{"compound": "otherwise clean 2×2-reconstructed InP(111)A", "system": "reaction H* + H* → H2(g) (recombinative desorption) at two bonded surface atoms (In-H and P-H), 1.80 nm² cell", "method": "RPBE//r2SCAN+rVV10", "remark": "r2SCAN+rVV10 missed its lab check on barriers; a higher saddle may lie on the way", "activation barrier [eV]": 1.55, "activation energy of the reverse reaction starting from the adsorbed products [eV]": 1.64}
{"compound": "Ge3≡Ge• dangling bond near the GeO2/Ge(110) interface", "system": "0.9 Å into the Ge from interface 1", "method": "HSE06", "remark": "one site in one model", "total spin magnetization in charge state -1 [μ_B]": 0.00, "shortest bond length of the Ge atom, to Ge, charge state -1 [Å]": 2.480, "Q(Ge) from IAO analysis, charge state -1 [e]": -0.09}